DFT results

Formula & Symmetry & Functional & Remark & Result \\
\hline
PrAlO$_{3}$ (praseodymium aluminum oxide) & R$\bar{3}$c & GW (G0W0 from r2SCAN) & 4f levels left out & calculated direct band gap 6.45 eV; renormalisation factor Z at the valence-band maximum 0.79; quasiparticle residue at the bottom of the conduction band 0.85 \\
8H-BaMnO3 & P63/mmc & r2SCAN+U shifted to the HSE06 gap & - & ordinary refractive index at 589 nm 2.28; refractive index n in the crystallographic c direction at λ = 589 nm 2.48 \\